Computed values

Q: What does DFT-r2SCAN give for InAlPSb in P-4m2?
A: The bulk modulus is 62 GPa.

Q: What does DFT-r2SCAN give for rhombohedral Sn2IrLiO6 in R3, no. 146 (lattice fixed to that of LiIrPb2O6)?
A: The bulk modulus is 81 GPa.

Q: What does MACE-MPA-0 (machine-learned potential) give for tetragonal AlLiPdSc in I-4m2, no. 119?
A: The bulk modulus is 82 GPa.

Task: estimate the SevenNet-l3i5 (machine-learned potential) result for tetragonal AlW4Mo5 in P4/mmm, no. 123.
Answer: bulk modulus 245 GPa

Q: What does DFT-PBEsol give for cubic calcium indium oxide (CaIn2O4) in Fd-3m, no. 227?
A: The bulk modulus is 132 GPa.

Q: What does SevenNet-0 (machine-learned potential) give for trigonal Mg2BaP2O8 in P-3, no. 147?
A: The bulk modulus is 65 GPa.

Task: estimate the MACE-MPA-0 (machine-learned potential) result for tetragonal Ni5Co3 in I-4m2, no. 119 (lattice fixed to that of Rh3Ni5).
Answer: bulk modulus 113 GPa

Q: What does DFT-PBEsol give for hexagonal Ni6NbGe6 in P6/mmm, no. 191?
A: The bulk modulus is 181 GPa.